Crystal  Symmetry  Theory  Mean C Bader volume [Å^3]  Mean H Bader volume [Å^3]  Mean N Bader volume [Å^3]  Mean S Bader volume [Å^3]
triclinic C32H40N2S2  #2  r2SCAN+rVV10  9.4  6.6  15.9  24.4